Relaxed structures from a DFT study of interstitial O near the interface of amorphous SiO2 on monolayer MoS2

They can include metastable forms and reference structures, such as a clean host or a free molecule. Learned potentials proposed many of the starting structures, and made any amorphous part.

A periodic cell (H8Mo16O87S32Si41, charge -2), relaxed in HSE06+D3(BJ):
184
Lattice="12.6898 0 0 0 10.9897 0 0 0 22.2049" pbc="T T T"
S 0.841 -0.001 1.621
S 4.008 0.001 1.632
S 7.175 -0.001 1.625
S 5.595 2.747 1.631
S 8.765 2.742 1.617
S 11.944 2.747 1.61
S 2.428 2.752 1.625
S 0.843 5.499 1.62
S 4.01 5.494 1.635
S 7.173 5.485 1.63
S 10.355 5.495 1.613
S 5.593 8.243 1.627
S 8.768 8.248 1.618
S 11.936 8.237 1.619
S 10.352 10.983 1.61
S 2.434 8.243 1.65
Mo 10.355 1.827 3.148
Mo 11.94 4.584 3.147
Mo 0.84 1.833 3.154
Mo 4.01 1.833 3.166
Mo 7.184 1.83 3.163
Mo 2.422 4.579 3.168
Mo 5.594 4.574 3.172
Mo 8.773 4.574 3.153
Mo 0.832 7.325 3.162
Mo 4.017 7.322 3.174
Mo 7.186 7.326 3.152
Mo 10.35 7.325 3.153
Mo 2.423 10.081 3.172
Mo 5.594 10.074 3.169
Mo 8.765 10.069 3.155
Mo 11.939 10.072 3.151
S 0.827 0.006 4.699
S 4.009 0.007 4.707
S 7.186 -0.001 4.7
S 2.419 2.745 4.701
S 5.599 2.742 4.707
S 8.778 2.743 4.695
S 11.942 2.756 4.665
S 0.827 5.493 4.699
S 4.008 5.49 4.71
S 7.192 5.494 4.696
S 10.351 5.493 4.684
S 2.42 8.243 4.704
S 5.611 8.236 4.697
S 8.765 8.238 4.691
S 11.933 8.246 4.691
S 10.348 10.982 4.677
O 11.038 1.447 7.17
H 10.799 0.62 7.593
O 11.159 4.045 7.602
H 12.195 6.999 7.598
O 4.675 9.425 7.562
O 11.277 6.734 7.67
H 10.284 8.287 7.68
H 4.563 8.481 7.672
O 9.733 9.085 7.718
O 0.693 2.641 7.801
Si 11.761 2.612 8.029
O 7.279 9.874 8.019
Si 5.764 10.135 8.536
O 5.359 0.702 8.6
Si 11.043 5.362 8.551
O 3.168 2.128 8.732
Si 8.484 9.055 8.747
O 9.517 5.408 9.038
Si 1.621 2.355 9.12
O 8.036 7.547 9.114
Si 4.597 1.838 9.461
O 5.589 3.099 9.463
O 11.494 2.351 9.62
O 6.897 5.273 9.562
O 0.974 0.975 9.749
O 12.179 5.294 9.663
Si 8.261 6.099 9.79
O 5.743 9.526 10.021
O 4.285 5.215 10.082
O 8.851 9.778 10.13
O 1.443 3.568 10.156
O 1.881 6.132 10.2
Si 5.694 4.483 10.288
O 3.938 7.721 10.369
O 11.188 10.877 10.376
Si 12.202 1.149 10.463
Si 0.778 4.998 10.622
Si 3.348 6.292 10.833
O 4.326 1.518 11.017
Si 4.623 8.986 11.046
O 9 1.202 11.149
Si 9.72 10.733 11.067
O 3.48 10.103 11.247
O 8.554 6.111 11.359
O 5.903 4.354 11.888
O 12.485 1.45 12.013
Si 3.722 0.474 12.094
O 8.984 3.607 12.209
O 0.525 5.045 12.159
O 10.874 5.411 12.333
Si 8.484 2.103 12.406
O 3.442 6.163 12.428
O 5.413 8.711 12.429
O 6.861 2.089 12.478
Si 9.318 5.184 12.464
O 0.682 9.979 12.509
O 9.789 10.13 12.572
O 2.344 1.036 12.681
O 0.094 7.388 12.843
Si 0.813 0.556 12.908
Si 5.994 3.304 13.116
O 4.805 0.115 13.243
Si 12.157 5.879 13.305
O 7.322 10.276 13.415
Si 0.831 8.648 13.463
Si 5.783 9.845 13.539
O 2.446 8.348 13.555
O 8.991 1.315 13.742
O 4.551 2.888 13.72
Si 8.842 10.682 13.785
O 8.77 5.633 13.902
Si 3.009 6.834 13.853
O 0.393 0.76 14.436
O 6.825 3.868 14.388
O 11.084 6.757 14.431
O 12.573 4.827 14.505
O 1.886 6.094 14.626
O 4.387 6.918 14.744
O 0.266 9.157 14.916
Si 9.709 6.309 15.043
O 5.557 9.258 15.011
Si 3.875 2.998 15.215
O 2.575 3.864 15.204
O 9.254 10.099 15.211
Si 1.176 4.769 15.504
O 8.792 7.541 15.613
Si 0.364 10.615 15.59
O 3.575 1.513 15.789
Si 4.895 8.003 15.797
Si 6.635 3.693 15.985
O 5.03 3.627 16.221
O 9.846 5.226 16.262
Si 9.023 8.954 16.323
O 0.45 3.427 16.373
O 1.741 10.705 16.41
O 7.387 2.323 16.472
O 11.845 10.979 16.568
O 3.686 8.587 16.701
O 7.308 4.887 16.849
O 1.339 5.684 16.915
O 5.997 7.447 16.863
Si 2.737 0.839 16.989
O 9.658 1.146 17.318
O 10.328 8.793 17.252
O 7.728 9.345 17.253
Si 8.831 4.923 17.458
Si 8.406 2.07 17.721
Si 11.144 0.741 17.805
Si 0.627 2.859 17.833
O 3.751 0.005 17.935
O 1.943 1.882 17.907
H 3.847 4.741 17.871
Si 6.611 8.423 18.012
Si 3.795 9.391 18.099
O 9.04 3.49 18.173
O 12.023 1.983 18.318
Si 1.755 5.358 18.419
O 3.365 5.15 18.593
O 9.086 6.019 18.599
O 12.533 8.554 18.721
Si 10.991 9.036 18.701
O 5.321 9.17 18.669
H 6.875 0.839 18.774
O 0.925 4.037 18.919
O 7.583 1.451 18.974
O 2.573 8.896 19.032
O 10.977 10.63 19.003
O 7.372 7.77 19.277
O 1.392 6.569 19.434
Si 1.2 8.158 19.515
Si 8.818 7.158 19.689
O 10.038 8.225 19.749
O 0.928 8.627 21.047
O 8.724 6.555 21.19
H 8.004 5.95 21.365
H 1.669 8.552 21.65

A periodic cell (H16Mo32O173S64Si82), relaxed in HSE06+D3(BJ):
367
Lattice="12.6898 10.9897 0 -12.6898 10.9897 0 0 0 22.2049" pbc="T T T"
S -0.826 2.789 1.527
S 2.345 2.795 1.535
S -5.59 5.533 1.547
S -2.41 5.538 1.537
S 0.761 5.542 1.534
S 3.93 5.533 1.538
S -0.837 8.285 1.543
S 5.518 8.283 1.535
S 8.696 8.289 1.539
S -11.931 11.029 1.542
S -8.762 11.033 1.544
S -5.59 11.034 1.547
S -2.418 11.03 1.542
S 0.751 11.037 1.54
S 3.924 11.038 1.531
S 7.098 11.034 1.53
S 10.276 11.023 1.529
S -7.169 13.78 1.541
S -3.998 13.776 1.543
S -0.829 13.783 1.539
S 2.34 13.791 1.539
S 5.517 13.785 1.536
S 8.691 13.776 1.53
S -5.584 16.518 1.543
S -2.408 16.526 1.547
S 0.761 16.535 1.548
S 3.928 16.527 1.55
S -7.172 8.285 1.551
S -3.998 8.301 1.55
S 2.349 8.286 1.56
S -0.835 19.267 1.552
S 2.356 19.273 1.584
Mo 0.76 1.875 3.07
Mo -3.995 4.614 3.07
Mo -0.827 4.624 3.065
Mo 2.344 4.623 3.076
Mo -5.576 7.369 3.077
Mo -2.418 7.368 3.078
Mo 0.752 7.368 3.077
Mo 3.933 7.361 3.074
Mo 7.111 7.368 3.067
Mo -10.346 10.128 3.091
Mo -7.176 10.123 3.085
Mo -4.005 10.117 3.085
Mo -0.831 10.117 3.079
Mo 2.342 10.127 3.076
Mo 5.511 10.123 3.068
Mo 8.682 10.113 3.067
Mo -8.759 12.869 3.073
Mo -5.585 12.865 3.083
Mo -2.413 12.863 3.08
Mo 0.759 12.867 3.076
Mo 3.929 12.869 3.068
Mo 7.104 12.864 3.07
Mo 10.275 12.859 3.065
Mo -7.175 15.61 3.078
Mo -3.995 15.606 3.08
Mo -0.827 15.616 3.079
Mo 2.344 15.614 3.088
Mo 5.514 15.608 3.082
Mo 3.937 18.35 3.093
Mo -2.42 18.357 3.084
Mo 0.752 18.358 3.093
Mo -0.831 21.104 3.077
S -0.826 2.797 4.584
S 2.343 2.791 4.611
S -5.577 5.531 4.612
S -2.416 5.529 4.603
S 0.752 5.536 4.614
S 3.93 5.535 4.615
S -7.159 8.278 4.606
S -4 8.282 4.62
S -0.831 8.283 4.616
S 2.345 8.288 4.609
S 5.524 8.28 4.59
S 8.681 8.287 4.613
S -11.939 11.042 4.62
S -5.59 11.037 4.623
S -2.421 11.027 4.607
S 0.757 11.038 4.617
S 3.927 11.048 4.602
S 7.098 11.034 4.606
S 10.26 11.024 4.592
S -8.762 11.052 4.616
S -7.175 13.781 4.618
S -3.995 13.777 4.621
S -0.823 13.789 4.599
S 2.346 13.776 4.616
S 5.518 13.774 4.612
S 8.695 13.772 4.608
S -5.583 16.528 4.611
S -2.417 16.524 4.616
S 0.753 16.526 4.628
S 3.934 16.518 4.628
S -0.837 19.278 4.624
S 2.345 19.279 4.627
H -7.769 8.882 6.747
H 4.918 8.909 6.731
H -0.867 6.681 7.091
O 11.067 12.335 7.083
O -1.519 12.353 7.124
O -8.026 9.606 7.325
O 4.658 9.639 7.298
H -0.773 17.671 7.265
H -1.862 11.531 7.48
H 10.823 11.487 7.46
O -1.64 3.939 7.584
O -1.629 6.62 7.672
H -2.415 8.335 7.684
O -1.674 14.935 7.708
H -2.431 19.297 7.747
O 0.67 2.608 7.769
O -2.936 9.147 7.768
O 9.732 9.12 7.786
O -1.568 17.615 7.8
O 0.669 13.697 7.941
Si -0.962 2.522 7.956
O -5.449 9.817 8.017
O 7.231 9.849 7.995
Si -0.961 13.531 8.066
Si 5.693 10.119 8.432
Si -1.793 5.243 8.534
Si -6.985 10.075 8.459
Si -4.218 9.054 8.744
O 5.353 11.667 8.74
O -9.527 13.037 8.741
Si -1.794 16.244 8.658
Si 8.447 9.098 8.763
O -7.297 11.626 8.765
O 3.134 13.107 8.896
Si 1.605 2.254 9.058
O -4.592 7.524 9.095
O -3.271 5.275 9.172
O 8.059 7.59 9.2
Si 1.577 13.286 9.23
O -3.29 16.332 9.245
O -7.165 14.131 9.404
O -5.972 5.366 9.514
Si -8.089 12.82 9.48
Si 4.599 12.827 9.549
O 5.525 14.136 9.497
O -5.99 16.377 9.493
O -1.219 2.248 9.551
O -0.609 5.152 9.628
O -1.264 13.184 9.638
O 0.964 0.877 9.687
Si -4.55 6.076 9.774
O -7.163 9.227 9.82
O 5.53 9.274 9.794
O 0.949 11.863 9.766
O -0.643 16.099 9.78
Si -4.592 17.108 9.827
O 1.407 3.448 10.146
O 8.742 9.917 10.121
O 4.131 5.158 10.233
O -3.926 9.789 10.15
O 1.732 6.047 10.347
Si -7.096 15.491 10.265
Si 5.609 15.511 10.328
O 4.156 16.192 10.295
Si -0.493 1.07 10.396
O -1.479 10.709 10.446
O 11.212 10.779 10.386
O 1.335 14.407 10.393
Si 0.682 4.835 10.529
Si -0.517 12.008 10.469
O 1.708 16.992 10.455
O 3.729 7.653 10.726
Si 0.627 15.825 10.729
O 3.635 18.678 10.747
Si 3.189 6.189 11.02
Si 4.585 8.949 11.036
Si -8.157 8.962 11.043
Si 9.727 10.755 11.05
Si -2.977 10.668 11.077
O 4.438 12.534 11.131
O -8.312 12.605 11.07
Si 3.177 17.192 11.079
O -9.182 10.193 11.239
O -3.555 12.192 11.15
O 9.177 12.286 11.184
O 3.522 10.136 11.288
O -4.428 6.054 11.385
O -4.518 17.031 11.443
O -0.188 1.478 11.93
O -6.792 15.332 11.855
O 5.931 15.373 11.918
O -2.006 5.972 12.035
O -0.209 12.389 12.011
O -2.078 16.943 12.011
O 0.296 4.852 12.109
Si -8.928 11.536 12.104
Si 3.787 11.476 12.152
O -3.488 14.625 12.198
O -3.433 3.695 12.319
O 5.55 8.774 12.328
O 0.228 15.965 12.308
Si -3.431 5.321 12.408
O -7.24 8.776 12.369
O -5.673 13.133 12.415
Si -4.053 13.118 12.382
Si -3.483 16.245 12.389
O 0.782 9.992 12.524
O 9.774 10.114 12.542
O 7.079 13.196 12.518
Si 8.697 13.172 12.455
O 0.783 21.059 12.494
O 3.135 5.934 12.628
O -2.965 10.07 12.589
O -10.308 12.134 12.674
O 2.392 12.069 12.691
O 3.168 16.953 12.689
O -0.118 18.592 12.734
Si -0.611 5.978 12.826
O 0.012 7.462 12.789
Si 0.871 11.576 12.897
Si -11.834 11.654 12.857
Si -0.753 17.118 12.911
Si -6.59 14.294 13.065
Si 6.118 14.335 13.134
O -7.902 11.118 13.285
O 4.815 11.058 13.334
Si 0.726 19.759 13.449
Si 0.782 8.692 13.485
Si 5.852 9.826 13.525
Si -6.922 9.854 13.538
O -5.397 10.342 13.519
O 7.358 10.372 13.507
O 2.318 8.207 13.718
O -3.61 12.314 13.735
O -7.979 13.786 13.729
O 4.717 13.765 13.724
O 2.234 19.206 13.708
Si -3.851 10.7 13.803
Si 8.91 10.708 13.791
O 9.156 12.323 13.772
O -3.797 5.745 13.909
O -3.739 16.546 13.943
Si 2.87 6.711 14.023
Si 2.814 17.732 14.061
O -5.764 14.914 14.322
O 0.401 0.88 14.38
O -0.903 5.473 14.377
O 0.458 11.787 14.433
O 6.856 14.979 14.439
O -1.219 17.006 14.46
O 1.73 6.002 14.942
O -1.493 6.692 14.919
O 4.263 6.798 14.851
O 5.632 9.073 14.923
O 0.13 9.199 14.888
O 1.648 16.99 14.932
O 4.17 17.856 14.949
O 0.083 20.272 14.856
O -7.205 9.168 14.96
Si -2.717 17.034 15.087
Si -3.052 6.235 15.234
O -3.405 10.097 15.214
O 9.383 10.062 15.171
Si -8.554 13.845 15.248
Si 4.064 13.792 15.209
O 2.837 14.805 15.196
O 2.85 3.79 15.258
Si -12.376 10.739 15.534
O -3.327 18.457 15.535
Si 0.301 10.655 15.576
O -3.84 7.541 15.743
O 3.547 12.343 15.678
Si 4.898 7.939 15.798
O -8.983 12.393 15.798
Si -7.866 8.018 15.873
Si -5.859 14.695 15.924
Si 1.869 4.804 16.022
Si 6.719 14.643 16.022
Si 1.837 15.776 15.991
O -7.431 14.476 16.237
O -2.984 5.063 16.334
Si 9.261 8.895 16.271
O -10.973 10.729 16.319
O 5.158 14.324 16.284
O -2.674 16.016 16.337
Si -3.63 9.012 16.377
O 7.597 13.329 16.413
O -5.046 13.364 16.388
O 0.554 3.959 16.495
O 1.645 10.664 16.46
O -0.923 11.102 16.484
O 11.842 11.185 16.515
O 0.544 14.892 16.456
O 3.725 8.659 16.647
O -9.027 8.687 16.775
O -5.233 15.921 16.781
O 5.978 7.365 16.873
O -6.726 7.498 16.917
Si -9.969 11.823 16.941
Si 2.695 11.788 16.931
O -5.461 4.854 16.99
O 7.872 9.124 17.097
O -4.954 9.401 17.247
O -2.303 8.896 17.272
O -2.169 19.919 17.257
O 2.515 5.396 17.39
O 2.478 16.365 17.362
O -3.05 12.101 17.534
O 9.655 12.102 17.513
Si -3.77 15.905 17.52
O 1.896 2.019 17.65
Si -3.946 4.877 17.62
O 1.931 13 17.667
Si 0.645 3.035 17.847
Si -1.509 11.771 17.822
Si 11.199 11.819 17.84
Si 8.388 13.035 17.808
Si -4.279 13.094 17.8
Si 0.647 13.986 17.823
Si 6.69 8.376 17.94
Si -6.065 8.492 18.034
O -9.096 11.048 18.05
O 3.683 11.03 17.953
Si 3.867 9.423 18.07
O -0.669 13.118 18.149
O -0.689 2.196 18.189
Si -8.89 9.452 18.197
O -3.673 14.51 18.323
O -3.736 3.464 18.365
O 5.443 9.271 18.516
O -3.484 17.123 18.511
O -3.593 6.056 18.631
O -0.063 8.487 18.657
Si -1.58 9.055 18.713
O -7.329 9.301 18.675
H 6.798 11.711 18.706
O -0.054 19.491 18.74
Si -1.556 20.089 18.736
H -5.806 11.764 18.77
O 7.405 12.417 18.929
O -5.287 12.551 18.937
Si 2.103 16.197 18.945
Si 2.126 5.236 18.97
O 2.694 8.84 19.011
O -1.462 10.658 19.009
O 11.253 10.703 19.025
O 0.989 15.005 19.032
O 1.027 4.031 19.064
O -10.033 8.86 19.159
O -5.273 7.847 19.277
O 7.415 7.783 19.252
O 1.491 6.588 19.544
Si 1.287 8.186 19.525
O 1.487 17.545 19.541
H 3.958 15.114 19.56
Si 1.265 19.139 19.619
H 3.962 4.157 19.653
Si -3.832 7.226 19.716
O -2.579 8.265 19.728
Si -3.799 18.213 19.662
O -2.606 19.319 19.713
O 3.427 15.87 19.81
O 3.442 4.933 19.857
O 0.946 8.78 20.982
O -3.858 17.563 21.129
O 0.894 19.64 21.099
O -3.921 6.645 21.209
H -4.641 17.085 21.403
H -4.698 6.153 21.48
H 1.596 8.677 21.684
H 1.56 19.556 21.789

A periodic cell (H16Mo32O173S64Si82, charge -1, net moment 1 μB), relaxed in HSE06+D3(BJ):
367
Lattice="12.6898 10.9897 0 -12.6898 10.9897 0 0 0 22.2049" pbc="T T T"
S -0.84 2.835 1.543
S 8.675 8.323 1.542
S -11.945 11.074 1.548
S 7.08 11.073 1.544
S 10.26 11.067 1.535
S -0.843 13.818 1.548
S 8.677 13.819 1.545
S -2.426 16.562 1.549
S -0.848 19.308 1.549
S 2.33 2.84 1.553
S -5.6 5.574 1.561
S -2.423 5.582 1.559
S 0.746 5.586 1.561
S 3.914 5.575 1.567
S -7.184 8.326 1.562
S -4.009 8.34 1.571
S -0.85 8.321 1.569
S 2.339 8.322 1.596
S 5.497 8.321 1.558
S -8.775 11.077 1.555
S -5.604 11.074 1.563
S -2.432 11.065 1.559
S 0.74 11.068 1.559
S 3.91 11.074 1.553
S -7.184 13.821 1.561
S -4.015 13.813 1.557
S 2.329 13.825 1.551
S 5.504 13.823 1.551
S -5.607 16.554 1.562
S 0.748 16.571 1.55
S 3.917 16.565 1.557
S 2.343 19.315 1.584
Mo 0.744 1.916 3.083
Mo -4.009 4.655 3.089
Mo -0.842 4.665 3.089
Mo 2.328 4.663 3.102
Mo -5.591 7.409 3.093
Mo -2.433 7.409 3.104
Mo 0.737 7.408 3.108
Mo 3.922 7.401 3.107
Mo 7.096 7.406 3.082
Mo -10.362 10.168 3.096
Mo -7.192 10.163 3.098
Mo -4.021 10.156 3.103
Mo -0.845 10.155 3.1
Mo 2.329 10.166 3.102
Mo 5.498 10.161 3.089
Mo 8.669 10.151 3.073
Mo -8.775 12.909 3.089
Mo -5.601 12.904 3.1
Mo -2.428 12.901 3.092
Mo 0.746 12.905 3.088
Mo 3.916 12.907 3.085
Mo 7.091 12.903 3.084
Mo 10.261 12.899 3.077
Mo -7.19 15.647 3.103
Mo -4.01 15.645 3.09
Mo 5.501 15.648 3.094
Mo -0.842 15.656 3.082
Mo 2.33 15.652 3.094
Mo -2.433 18.396 3.084
Mo 0.738 18.398 3.091
Mo 3.922 18.39 3.099
Mo -0.845 21.144 3.079
S -0.842 2.833 4.599
S 2.326 2.826 4.63
S -5.594 5.571 4.628
S -2.432 5.569 4.629
S 0.736 5.573 4.641
S 3.916 5.57 4.644
S -7.179 8.318 4.617
S -4.02 8.322 4.64
S -0.848 8.327 4.642
S 2.331 8.33 4.641
S 5.518 8.321 4.617
S 8.672 8.325 4.617
S -11.956 11.078 4.626
S -8.782 11.09 4.626
S -5.608 11.075 4.64
S -2.438 11.068 4.623
S 0.742 11.081 4.637
S 3.917 11.088 4.626
S 7.091 11.073 4.619
S 10.248 11.06 4.598
S -7.19 13.816 4.638
S -4.008 13.818 4.635
S -0.836 13.833 4.604
S 2.332 13.819 4.627
S 5.506 13.815 4.627
S 8.683 13.81 4.623
S -5.593 16.567 4.628
S -2.429 16.567 4.62
S 0.738 16.568 4.63
S 3.917 16.56 4.635
S -0.85 19.317 4.622
S 2.327 19.318 4.63
H -7.892 8.959 6.716
H 4.97 8.918 6.875
O -1.477 12.373 7.095
O 11.054 12.395 7.084
O -8.107 9.684 7.307
H -0.624 17.714 7.29
H -0.603 6.842 7.385
O 4.743 9.708 7.369
H 10.846 11.529 7.441
H -1.875 11.59 7.48
O -1.515 3.981 7.614
O -1.62 14.976 7.638
O -1.482 6.662 7.724
H -2.45 8.272 7.716
O 9.761 9.084 7.674
H -2.371 19.281 7.67
O 0.716 2.545 7.787
O -3.003 9.067 7.764
O -1.455 17.651 7.766
O 0.704 13.721 7.906
Si -0.914 2.531 7.983
O -5.546 9.632 8.023
O 7.335 9.964 7.969
Si -0.926 13.568 8.022
Si 5.812 10.269 8.439
Si -7.055 9.993 8.488
Si -1.659 5.277 8.582
O 5.453 11.83 8.648
Si -1.732 16.275 8.604
Si 8.496 9.075 8.678
Si -4.251 9.017 8.787
O -9.488 12.977 8.753
O -7.273 11.533 8.919
O 3.149 13.106 8.878
O 7.995 7.569 9.011
Si 1.652 2.26 9.094
O -3.158 5.3 9.153
Si 1.59 13.276 9.202
O -3.233 16.389 9.158
O -4.488 7.534 9.362
O -7.113 14.059 9.401
O -5.907 16.285 9.387
Si -8.075 12.78 9.537
Si 4.629 12.896 9.529
O 5.468 14.259 9.531
O -1.2 2.228 9.566
O -1.255 13.244 9.59
O -0.521 5.18 9.703
O -5.774 5.34 9.715
O 0.923 11.862 9.709
Si -4.571 17.118 9.708
O 1.004 0.904 9.768
O -7.32 9.066 9.778
O -0.616 16.092 9.75
O 5.709 9.543 9.871
Si -4.349 6.05 9.953
O 1.497 3.506 10.106
O 4.213 5.172 10.069
O 1.852 6.127 10.148
O 8.871 9.736 10.094
O -4.004 9.963 10.065
Si -7.045 15.464 10.188
O 3.928 7.71 10.334
O 4.318 16.446 10.296
Si -0.474 1.07 10.437
O 11.264 10.748 10.418
O -1.54 10.795 10.401
Si -0.533 12.054 10.429
O 1.34 14.374 10.384
Si 5.674 15.591 10.41
O 1.749 16.921 10.384
Si 0.828 4.926 10.553
Si 0.642 15.799 10.709
Si 3.317 6.298 10.786
Si 4.647 8.992 10.934
O 3.399 18.792 10.905
Si -3.038 10.773 11.03
Si -8.26 8.997 11.069
Si 9.769 10.637 11.05
O -3.62 12.29 11.141
O 4.474 12.503 11.086
O -8.355 12.689 11.135
Si 3.164 17.231 11.079
O 3.513 10.107 11.221
O -9.187 10.301 11.232
O 9.131 12.13 11.16
O -4.504 17.112 11.327
O -4.039 5.958 11.527
O -6.776 15.373 11.79
O -0.218 1.466 11.981
O -0.206 12.452 11.96
O 5.896 15.373 11.999
O -2.087 16.927 11.979
O 0.701 4.967 12.132
Si 3.789 11.444 12.091
Si -8.964 11.604 12.162
O -3.59 14.681 12.185
O -3.331 3.506 12.299
O 5.49 8.7 12.29
O 0.227 15.961 12.28
Si -3.535 16.302 12.325
O -1.61 5.566 12.359
O 3.364 6.196 12.404
O -7.285 8.836 12.355
O 0.715 10.043 12.447
Si 8.698 13.046 12.429
Si -4.138 13.172 12.396
Si -3.103 5.101 12.543
O 9.767 9.988 12.542
O -3.027 10.133 12.519
O -5.757 13.168 12.472
O 7.08 13.16 12.464
O 0.764 21.035 12.543
O 2.401 12.067 12.611
O 3.11 16.871 12.661
O 0.032 7.473 12.754
Si 0.866 11.609 12.836
O -10.358 12.135 12.762
O -0.146 18.558 12.792
Si -11.884 11.634 12.92
Si -0.781 17.079 12.909
Si -6.687 14.365 13.043
Si -0.215 5.864 13.235
Si 6.175 14.298 13.162
O 4.813 11.021 13.274
O -7.938 11.159 13.336
Si 0.766 8.729 13.404
Si 5.789 9.743 13.498
Si -6.958 9.885 13.548
O 7.326 10.209 13.523
O -5.433 10.368 13.528
Si 0.723 19.724 13.486
O 2.346 8.341 13.609
O -3.661 12.349 13.729
O -8.122 13.929 13.666
O 2.237 19.164 13.691
Si 2.812 6.792 13.806
Si 8.879 10.576 13.781
Si -3.879 10.727 13.772
O 9.1 12.187 13.755
O 4.799 13.736 13.813
O -3.833 16.637 13.864
Si 2.808 17.684 14.023
O -3.522 5.436 14.06
O 1.483 6.017 14.318
O -5.897 14.997 14.318
O 0.294 0.818 14.428
O -0.279 4.561 14.431
O 0.487 11.848 14.375
O 6.993 14.915 14.422
O -1.29 16.899 14.443
O -1.112 6.457 14.737
O 0.155 9.264 14.833
O 4.204 17.783 14.842
O 4.028 6.767 14.894
O 5.47 9.013 14.886
O -7.23 9.143 14.944
O 1.653 16.969 14.926
O 0.117 20.21 14.918
O 2.544 3.929 15.039
O -3.377 10.084 15.142
Si -8.819 14.065 15.139
Si -2.798 16.968 15.054
Si -2.645 6.136 15.206
O 9.377 9.971 15.173
Si 4.2 13.844 15.315
O 2.986 14.876 15.297
Si 1.114 4.652 15.478
Si 0.319 10.714 15.518
O -3.49 7.477 15.555
O -3.339 18.381 15.592
Si 0.347 21.674 15.59
Si -7.853 7.925 15.798
Si 4.723 7.911 15.794
O 3.638 12.426 15.824
O -9.103 12.607 15.765
Si -6.104 14.799 15.911
Si 6.917 14.656 16.018
Si 1.889 15.795 16.014
O -7.715 14.774 16.14
Si -3.518 8.925 16.25
O -10.872 10.717 16.239
Si 9.219 8.83 16.293
O 5.345 14.393 16.332
O -2.847 15.884 16.252
O 0.486 3.346 16.368
O 1.654 10.748 16.417
O -0.919 11.17 16.412
O 7.748 13.322 16.441
O -5.414 13.398 16.4
O 0.595 14.891 16.414
O -2.571 5.152 16.487
O -9.039 8.525 16.714
O 3.617 8.676 16.693
O 11.961 11.046 16.694
O 1.335 5.677 16.755
O 5.842 7.34 16.839
O -6.704 7.368 16.806
O -5.39 15.965 16.782
O -5.148 4.879 16.898
Si -9.908 11.822 16.916
Si 2.691 11.833 16.988
O 7.796 9.057 17.058
O -4.893 9.196 17.084
O -2.24 8.925 17.219
O -3.122 12.245 17.235
O -2.242 19.871 17.314
O 2.456 16.421 17.399
Si -3.912 15.849 17.474
Si -3.675 4.896 17.628
O 9.75 12.037 17.572
H 3.909 4.918 17.72
Si -1.616 11.884 17.669
Si -4.45 13.043 17.67
O 1.886 13.017 17.74
O -8.881 10.975 17.828
Si 8.538 13.049 17.839
Si 0.606 14.022 17.804
O 1.966 1.809 17.889
Si 0.695 2.829 17.864
Si 6.605 8.319 17.9
Si -6.025 8.364 17.914
O 3.633 11.035 18.025
Si 11.267 11.701 17.987
Si -8.847 9.379 18.074
Si 3.816 9.426 18.114
O -0.761 13.213 18.053
Si 1.785 5.434 18.287
O -3.902 14.453 18.279
O -0.593 2.015 18.441
O -3.526 3.464 18.356
O 3.403 5.356 18.41
O 5.401 9.242 18.518
O -3.522 17.035 18.47
O -7.297 9.159 18.56
H -6.151 11.9 18.584
O -3.444 6.041 18.716
O -0.087 8.76 18.73
Si -1.637 9.205 18.686
O 1.059 4.075 18.829
H 6.946 11.778 18.789
O -5.271 12.218 18.785
O -0.091 19.382 18.751
Si -1.601 19.974 18.785
O -1.668 10.824 18.905
O -10.057 8.924 19.044
O 7.529 12.511 18.984
O 0.901 15.07 19.008
Si 2.078 16.206 18.973
O 2.667 8.877 19.103
O -5.257 7.749 19.186
O 7.354 7.69 19.188
O 11.203 10.564 19.154
O 1.318 6.631 19.251
Si 1.229 8.212 19.508
H 3.827 14.956 19.58
O 1.575 17.579 19.621
Si -3.874 18.106 19.629
Si 1.286 19.166 19.589
Si -3.794 7.262 19.701
O -2.623 8.392 19.697
O -2.65 19.172 19.741
O 3.373 15.76 19.831
O 0.936 8.563 21.053
O -3.99 17.443 21.09
O 0.946 19.744 21.053
O -3.905 6.77 21.229
H -4.8 16.998 21.34
H -4.636 6.198 21.467
H 1.64 8.437 21.694
H 1.628 19.701 21.729
